Computed values

## monoclinic Ga₂AlAs₃ [C2, No. 5]
HSE03 results
calculated bandgap: 1.58 eV